Computed values

Calculations on the (010) surface of La2MnNiO6 in P21/c (5.4 Å film) with DFT-HSE06 yield a maximum atom-resolved spin moment of 2.684 μ_B.

With HISS, we obtain for the (110) facet of Cr-Fe-Co-Ga compound CrFeCoGa in #216 (8.0 Å thin film) a DOS near E$_{F}$ (about ±0.2 eV) of 0.220 states/eV per atom, a near-E$_{F}$ spin polarization of 22.50 % and a maximum atom-resolved spin moment of 3.660 μ_B.

Calculations on the (100) facet of rhodium nickel germanide (Rh$_{4}$Ni$_{3}$Ge) in #139 (3.8 Å thin film) with PBEsol+DMFT yield a maximum dynamically screened moment of a d shell in the paramagnetic state of 0.506 μ_B, a highest instantaneous on-site magnetic moment of the d electrons of 1.252 μ_B and a ratio of the quasiparticle effective mass to the band mass of 1.873.

Calculations on LaCmCl$_{6}$ in #174 with DFT-r2SCAN yield a harmonic average of the effective mass of holes over crystal directions of 2.100 m_0, a polycrystalline shear modulus in the Voigt-Reuss-Hill approximation of 19.67 GPa, a VRH Young's modulus of 50.43 GPa, a largest normal-mode wavenumber at the simulation cell's Brillouin-zone center of 259.6 cm⁻¹, a maximum atom-resolved spin moment of 6.534 μ_B and a formation energy relative to the P63/m end members CmCl3 and LaCl$_{3}$ of 3.829 meV atom⁻¹.

Calculations on a thin (101)-oriented layer of Cu-In-Sn compound CuInSn (slab thickness ca. 11 Å, Miller indices {111} in the underlying cubic lattice, Bi substitution at the outermost In positions) with DFT (LDA) yield an E$_{vac}$ − E$_{F}$ of 4.35 eV.

Calculations on the (110) facet of Nb-W-Mo compound Nb$_{2}$WMo$_{6}$ in #12 (8.4 Å thin film) with r2SCAN+SOC yield an E$_{vac}$ − E$_{F}$ of 3.97 eV.

Calculations on neutral interstitial C in Mg-Ag-Ga compound MgAg$_{3}$Ga$_{3}$ in #148 (supercell of 28 atoms) with DFT-HSE06 yield a DOS near E$_{F}$ (about ±0.4 eV) of 0.258 states/eV per atom.

Calculations on Fe3Ir in Pmmn with HISS yield a calculated band gap E$_{g}$ of 0.00 eV.

Calculations on Hf3Zr3GaBi2 in P-62m with HSE12s yield a DOS near E$_{F}$ (about ±0.4 eV) of 0.328 states/eV per atom and a mixing energy relative to Hf$_{6}$GaBi$_{2}$ and Zr$_{6}$GaBi$_{2}$ in the P$\bar{6}$2m structure of -41.40 meV atom⁻¹.

Calculations on a neutral Mo vacancy in W3MoC4 in P-6m2 (32-atom cell) with revTPSS yield a DOS near E$_{F}$ (about ±0.4 eV) of 0.228 states/eV per atom.

With r2SCAN+SOC, we obtain for Pd-site Cd in Ti-Pt-Pd compound Ti$_{2}$PtPd in #65 (sublattice concentration 1/8) a DOS near E$_{F}$ (about ±0.4 eV) of 1.049 states/eV per atom.

With r2SCAN+SOC, we obtain for Zr5TaAsN5 in P1 (far pair) (remark: doubtful: it includes the strain energy of another functional's geometry) a pair binding energy (negative = bound) of -1.541 eV.

With EV93, we obtain for Hf4Zr2CoBi2 in Amm2 a DOS near E$_{F}$ (about ±0.4 eV) of 0.770 states/eV per atom.

Calculations on the (100) facet of Ba-Ir-Cu compound BaIrCu in #12 (10.6 Å thin film) with DFT-PBEsol yield a DOS near E$_{F}$ (about ±0.2 eV) of 0.563 states/eV per atom.

Calculations on Mo-site Pd in WC-type MoC (sublattice concentration 1/18) with DFT-HSE06 yield a substitution energy of 3.75 eV.

Calculations on B$_{3}$NPAs(010) in #8 (7.4 Å thin film) with PET-MAD-S 1.6 (machine-learned potential) yield a surface energy γ of 0.05 J/m2.

Calculations on CuInGeSe$_{4}$ in #5 with DFT-PBEsol yield a mean atomic volume of 24.9 A^3/atom.

With r2SCAN+rVV10, we obtain for the (100) facet of Mn-Pd-Ag compound Mn$_{2}$Pd$_{6}$Ag in #12 (8.2 Å thin film) (remark: not the ground state; doubtful: it includes the strain energy of another functional's geometry) a surface energy γ of 2.02 J/m2.

Calculations on Li14MnCuO9 in P3 with HSE12s yield a net magnetic moment μ of 0.24 μB per atom.

Calculations on the K-Li-Ac-Bi compound KLi$_{2}$AcBi$_{2}$ in #164 with DFT-PBEsol yield an elastic tensor component C$_{13}$ of 11.59 GPa, an elastic tensor component C$_{33}$ of 24.03 GPa, an elastic tensor component C$_{44}$ of 18.46 GPa, a ν (Hill average) of 0.155, an aggregate compressional wave velocity V$_{P}$ of 2.772 km s⁻¹ and a shear sound speed (polycrystalline) of 1.772 km s⁻¹.

With HSEsol, we obtain for a neutral Ni-on-La antisite defect in magnesium lanthanum nickel germanide (MgLa$_{2}$Ni$_{4}$Ge$_{3}$) in #115 (supercell of 30 atoms) a DOS near E$_{F}$ (about ±0.4 eV) of 0.468 states/eV per atom.

With DFT-r2SCAN, we obtain for the (010) surface of V4Cr3 in Cm (4.3 Å film) an E$_{vac}$ − E$_{F}$ of 3.82 eV.

Calculations on Sc6GeSe2S3 in C2/m with HISS yield a DOS near E$_{F}$ (about ±0.4 eV) of 0.343 states/eV per atom.

Calculations on a neutral Pt vacancy defect (site 4 of 5) in Hf-Mn-Pt compound HfMn$_{3}$Pt$_{12}$ in #123 (32 atoms per supercell, pure elements as reference) with PET-OMat-S (machine-learned potential) yield a defect formation enthalpy ΔH$_{f}$ of 1.64 eV.

Calculations on Zr$_{2}$TiGeO$_{8}$(100) in #44 (9.9 Å thin film) with MVS yield a calculated band gap E$_{g}$ of 2.23 eV.

With DFT-r2SCAN, we obtain for a neutral Zn vacancy defect (next to 2 S and 2 Se) in Cd$_{3}$Zn$_{3}$S$_{4}$Se$_{2}$ in #115 (supercell of 24 atoms) (remark: doubtful: the moment doesn't fit the electron count, so bands are partly filled on this k-mesh) a total magnetization of the cell of 1.477 μ_B and a maximum atom-resolved spin moment of 0.314 μ_B.

Calculations on scandium silver telluride (ScAgTe$_{2}$) in #113 with PET-OMat-S (machine-learned potential) yield a mean atomic volume of 26.9 A^3/atom.

Calculations on the Ag-Zn-Ga compound AgZn$_{5}$Ga$_{4}$ in #166 with r2SCAN+SOC (remark: doubtful) yield a DOS near E$_{F}$ (about ±0.4 eV) of 0.253 states/eV per atom.

Calculations on a neutral Pd vacancy defect (site 1 of 4) in Mo-Pd-Ag compound MoPd$_{9}$Ag$_{2}$ in #123 (supercell of 24 atoms) with HSE12s yield a DOS near E$_{F}$ (about ±0.4 eV) of 0.554 states/eV per atom.

Calculations on a neutral Sn-on-Sr antisite in Sr2Mg6Sn3 in P31m (33-atom cell) with r2SCAN+rVV10 yield a DOS near E$_{F}$ (about ±0.4 eV) of 0.312 states/eV per atom.

Calculations on hafnium tantalum niobium carbide (Hf$_{4}$Ta$_{2}$NbC$_{7}$) in #12 with SCAN (remark: doubtful: it includes the strain energy of another functional's geometry) yield a formation energy per atom of -0.95 eV per atom.

Calculations on Ba-site Ti in SrSi2-type BaSi$_{2}$ (sublattice concentration 1/8) with DFT-HSE06 yield a substitution energy of 2.05 eV.